First-principles data

We ran WC on Ru3ZrN4 (space group C2/m) and found that its calculated E_g is 0.00 eV. When Sn8S3Se3Te2 (space group Pm) is calculated with revTPSS, the calculated E_g is 0.44 eV.